B3LYP-D4/C-PCM predicts that aqueous Si-O scission with the H3PO4/H3O⁺ pair as the etchant (Si(OSiH3)(OH)2-OSiH3 cluster for SiO2) (3 additional explicit water molecules, 1 M preassociated etchant, associative pathway) (remark: this method missed its lab check) has a free energy difference at 25 °C between the two points that fix the ωB97M-V barrier (upper minus lower) of 60.3 kJ mol⁻¹.

DFT (PBEsol) gives the band of the bend of SiH bonded to three Si (the lower in wavenumber of 2 such; one mode per cell) at the reacting site after the step Si2H5* → SiH* + SiH4(g) (at two bonded surface atoms (Si-Si2H5 and Si-H)) on otherwise hydrogen-terminated Si(110) surface (lateral cell size 1.3 nm²) (remark: the product may have lower forms) a harm. freq. of 566 cm⁻¹.

ωB97M-V/C-PCM//B3LYP-D4 gives the oxidation of the Ga–P bond in GaP (modeled as the cluster Ga(OH)2(H2O)-PH2) by H2O2 together with H3O⁺ in water (multi-step oxidation pathway, 3 extra explicit waters, 1 mol L⁻¹ pre-associated etchant) (remark: this method missed its lab check; the change with temperature is unreliable; probably too high, as this functional overestimates saddles with a long O-O bond; the metal has fewer neighbors than in many solids, so may react far more easily than its film; the metal may hold too few waters; ωB97M-V's barriers on metals are below measured ones) a log10 k (Eyring, per bond, k in s⁻¹, 80 °C, 1 M preassociated etchant) of -1.9.

rev-vdW-DF2 gives the dissociation of adsorbed TaNF2 into adsorbed TaF2 and adsorbed N on the N-terminated (10-11) surface of ε-TaN (remark: the saddle has no imaginary mode on a rigid slab) a TS Ta···N distance (bond cleavage) of 3.35 Å, a transition-state net Bader charge of the adsorbate of -0.92 e and a ZPE correction to Ea,fwd of -0.03 eV.

transition-state theory on PBE0-D3(BJ) gives the gas-phase reaction AsH2(NEtMe) → AsH + HNEtMe (remark: not checked against measurements; the products need a change of spin) a lg(k∞/s⁻¹) at T = 200 °C of -5.4, a lg(k∞/s⁻¹) at T = 300 °C of -2.1 and a lg(k∞/s⁻¹) at T = 400 °C of 0.2.

rev-vdW-DF2 predicts that Al(CH3CH(CH2)CH3)2(MeC(NMe)2)* dissociation to Al(CH3CH(CH2)CH3)(MeC(NMe)2)* + CH3CH(CH2)CH3* on Al/Co-terminated CoAl(110) (Me-amd: N,N'-dimethylacetamidinate) (remark: this method puts whole depositions too far uphill; the program warned about an electronic state) has an energy of reaction with all species adsorbed separately of -0.54 eV.

optB88-vdW//rev-vdW-DF2 predicts that the reaction Ta(CH3C(CH2)CH3)I4* → TaI4* + CH3C(CH2)CH3* on Al-terminated Al3Ta(110) (remark: this method puts whole depositions too far uphill) has an energy of reaction with all species adsorbed separately of -1.09 eV.

PBEsol ΔSCF on r²SCAN+rVV10 geometries gives an F atom (in FN; bonded to N) of reacted NF3 (split into FN (on Ir) and 2 × F (on Ir)) on clean Ir(111) (at a coverage of 0.98/nm²) (remark: its lab check passed, but had no case like this; other products may be lower) a F 1s core-level binding energy (CLBE, Fermi-level reference, aligned to one measured peak) of 684.14 eV.

PBE0-D3(BJ)/SMD//B3LYP-D4 predicts that the reaction of H2O2 with Ge(OH)3(SnH3) in water to give H2O and Ge(OH)3(OSnH3) (solutes in molecular (undissociated) form, 1 M in pure water, implicit solvation only) (remark: checked against only a few measurements) has a Gibbs free energy change for the reaction at 25 °C of -337.8 kJ mol⁻¹.

HSE06-D3(BJ)//r²SCAN+rVV10 gives the reaction Cu* + NMe3(g) → Cu(NMe3)* at a top Cu atom (originally bonded to 4 Cl) on CuCl2(001) (1.67 nm² cell) (remark: not checked against measurements; a lower magnetic state may exist; a state may be metastable) a reaction energy of ligand uptake of -0.29 eV.

r2SCAN meta-GGA predicts that Zr on the Si site in alpha-quartz SiO2 (space group P3_221) (charge 0, atom: Si with 4 O at 1.60 to 1.62 Å, 3.3 Å from the defect) has a ground-state Bader charge of Si of 3.22 e and a defect-induced change in the Bader charge on silicon of -0.01 e.

DD-PBE0 on r²SCAN+rVV10 geometries gives perovskite-type LaAlO3 (I4/mcm phase, (001) film, biaxial strain of -2%) (remark: not checked against measurements) a calculated electronic band gap of 4.99 eV.

CCSD(T)//PBE0-D3(BJ) gives the gas-phase reaction SiH2Cl2 → SiHCl2 + H a BDE at 298 K of 385.7 kJ mol⁻¹.

scalar-relativistic PBE0 predicts that the P + Ba system (two neutral atoms in free space) (lowest electronic state found, relative to the separated-atom limit) (remark: not checked against measurements) has an interatomic potential at 1.2 Å of 75.88 eV, an interatomic potential at 1.3 Å of 51.10 eV, an interatomic potential at 1.4 Å of 33.63 eV, an interatomic potential at 1.5 Å of 21.83 eV, an interatomic potential at 1.6 Å of 13.93 eV and an interatomic potential at 1.8 Å of 4.922 eV.

PBEsol ΔSCF on r²SCAN+rVV10 geometries gives a surface Ti atom (bonded to H and 8 Si; level with the adsorbate-free surface's top heavy atom) beside intact adsorbed trisilylamine on bare C54-TiSi2(001) (coverage 0.64 per nm²) (remark: its lab check passed, but had no case like this; the thin slab distorts; the surface is metastable, as it has a lower form; its calibration, in a metal, may not carry over; at best metastable, as a reacted form is lower; a bond of the surface opens) a Ti 2p3/2 core-level binding energy (CLBE, Fermi-level reference, aligned to one measured peak) of 453.66 eV.

PBE0-D3(BJ)//ωB97X-D3(BJ) gives electron-impact ion-pair formation of Ba⁺ and Cl⁻ from gas-phase BaCl (remark: not checked against measurements) a thermochemical reaction threshold ΔE(0 K) of 6.37 eV.

r²SCAN-D4//ωB97X-D3(BJ) predicts that the appearance of H⁺ from gaseous HSCH2CH2SH under electron impact (co-products: HSCHCH2SH + 2 e⁻) (parent molecule: 1,2-ethanedithiol) (remark: not checked against measurements) has a thermochemical reaction threshold ΔE(0 K) of 17.29 eV.

rev-vdW-DF2//r²SCAN+rVV10 predicts that the reaction In(NMe2)* + F* + Ga(NMe2)3(g) → In(NMe2)2* + GaF(NMe2)2(g) at a top In atom (originally bonded to 6 F) on (01-12) surface of InF3 (lateral cell area of 1.17 nm²) (remark: not checked against measurements) has a reaction energy of ligand uptake of 0.07 eV.

HSE06 on r²SCAN geometries predicts that an O atom (bonded to 2 In, 1 Ga and 1 Zn; 2.54 Å from the defect) at an O vacancy holding one H (charge +1; as H on metal; the missing O was bonded to 2 In, 1 Ga and 1 Zn; nearest metals Ga at 2.0 Å, In at 2.3 Å, Zn at 2.3 Å, In at 2.4 Å and Zn at 3.3 Å) in amorphous InGaZnO4 (remark: such values missed their lab check; a learned potential made the glass) has a ¹⁷O quadrupole coupling C_Q (eQV_zz/h) of 2.39 MHz.

ωB97M-V/C-PCM//B3LYP-D4 predicts that the breaking of the Ge-O bond in a cluster model of SiGe oxide, Ge(OH)3-OSiH3, on reaction with H2SO4 in the aqueous phase (3 additional explicit water molecules, 1 M preassociated etchant, associative pathway) (remark: this method missed its lab check; the change with temperature is unreliable) has a log10 k (Eyring, per bond, k in s⁻¹, 80 °C, 1 M preassociated etchant) of 5.5 and a log10 k (Eyring, per bond, k in s⁻¹, 160 °C, 1 M preassociated etchant) of 4.9.

r²SCAN-D4//ωB97X-D3(BJ) predicts that dissociative electron attachment to gas-phase SF4Br yielding F⁻ and SF3Br (remark: not checked against measurements; a species has a lower, rearranged form; the neutral has a lower form) has a thermochemical reaction threshold ΔE(0 K) of -1.48 eV.

r2SCAN meta-GGA gives O segregated to the (21-31) twin boundary in hexagonal close-packed Ru (solute coverage of 1.07 nm⁻²) (remark: this method missed its lab check) a ΔE_seg of the lowest-energy segregation site vs. the most stable bulk Ru site (negative = favourable) of -2.07 eV.

HISS predicts that H_O in a-InGaO (In:Ga = 2:1) (averaged over sites) (remark: a learned potential made the glass; not checked against measurements; leaves out levels buried in the valence band, so may be too shallow; some of its traps are shallow in r2SCAN, and may ionise in a larger cell) has an occupied Kohn–Sham defect level relative to the CBM, q = -1 of -1.17 eV.

r²SCAN+rVV10 gives Zn/Ta co-doped rocksalt GaN with 33.3% Zn and 16.7% Ta on the cation sites (σ = 0, single SQS configuration, Ga24Zn16Ta8N48) (remark: not checked against measurements) a lattice parameter a of 4.302 Å.